DFT results

Task: estimate the PET-OMat-S (machine-learned potential) result for W2MoSiC4 [P3m1, #156] (remark: without LO-TO splitting).
Answer: top zone-centre optical mode 716 cm^-1

Q: What does PBEsol give for Ba2PtAgN [P4/mmm, #123]?
A: The volume is 24.8 A^3/atom.

Task: estimate the PET-OMAD-S (machine-learned potential) result for Pt3Ru3GeSi2 [P-62m, #189].
Answer: wavenumber of the lowest-lying optical phonon at the Brillouin zone centre (negative if imaginary) 42.77 cm^-1

Task: estimate the WC result for CuIn3Sb2Te2 [P-4m2, #115] (remark: doubtful: it includes the strain energy of another functional's geometry).
Answer: enthalpy of formation -0.14 eV/atom